Calculations on the (010) surface of PtNiGeSi (Pmc21) (11.9 Å film) with r²SCAN yield an E_surf of 1.94 J/m².
Calculations on the (11-20) surface of InGaAsBi (R3m) (6.6 Å film) with PET-OMAD-S (machine-learned potential) yield an E_surf of 0.43 J/m².
Calculations on the (10-10) surface of wurtzite CuCl (P63mc) (13.2 Å film) with PET-MAD-S 1.6 (machine-learned potential) yield an E_surf of -0.04 J/m².
With PET-OMat-S (machine-learned potential), we obtain for the (11-20) surface of TiCrSe2 (P-3m1) (3.6 Å film) an E_surf of 0.30 J/m².